Computed values

ZnLi2SiTe4 (space group I-4, no. 82) / the study of doping limits (r²SCAN+rVV10, against HSE06's band edges) / p-type doping limit above the valence-band top 0.53 eV / n-type doping limit below the conduction-band bottom 1.09 eV / lower doping limit 0.53 eV
In2AsP (space group I-42d, no. 122) / the study of doping limits (r²SCAN+rVV10, against HSE06's band edges) / p-type doping limit above the valence-band top -0.52 eV / n-type doping limit below the conduction-band bottom -1.02 eV